Simulation summary

formula, symmetry, system, method, remark, defect formation energy [eV]
In2AsSb, P3m1, "neutral Sb-on-As antisite, 36-atom cell, from the pure elements", r2SCAN, -, 0.24
TiWAl₆, #12, "neutral Ti-on-Al antisite defect (next to 8 Al, 1 Ti and 3 W), 24-atom supercell, referenced to the pure elements", PET-OMat-S (machine-learned potential), -, 0.54
InGaP₂, #156, "neutral missing In atom, 36-atom supercell, referenced to the pure elements", r2SCAN, doubtful: it includes the strain energy of another functional's geometry, 4.03
Na2Mn2CS, P4mm, "neutral C-on-S antisite, 24-atom cell, from the pure elements", PBE, doubtful: it includes the strain energy of another functional's geometry, 1.52
Mo₄S₃Se₃Te₂, #6, "neutral missing Te atom (site 2 of 2), 24-atom supercell, referenced to the pure elements", PET-MAD-S 1.6+D3(BJ) (machine-learned potential), -, 1.99
Al₆PAs₃Sb₂, #25, "neutral missing Al atom (site 1 of 6), 24-atom supercell, referenced to the pure elements", SCAN, doubtful: it includes the strain energy of another functional's geometry, 4.14
cubic SnTe, -, "neutral missing Te atom, 32-atom supercell, Sn-rich conditions", r2SCAN, -, 1.37
PbSnSSe, #160, "neutral S-on-Se antisite defect, 28-atom supercell, referenced to the pure elements", PBEsol, -, 0.00
rutile GeO₂, -, "neutral missing Ge atom, 24-atom supercell, O-rich conditions", r2SCAN, -, 6.70
LaB12Pb, P4/mmm, "neutral B vacancy (site 2 of 3), 28-atom cell, from the pure elements", MACE-MPA-0 (machine-learned potential), -, 2.59
TaNbC₂, #166, "neutral missing Ta atom, 28-atom supercell, referenced to the pure elements", SevenNet-l3i5 (machine-learned potential), -, 4.07
In₃GaO₆, #146, "neutral missing In atom (site 1 of 3), 40-atom supercell, referenced to the pure elements", AM05, doubtful: it includes the strain energy of another functional's geometry, 8.50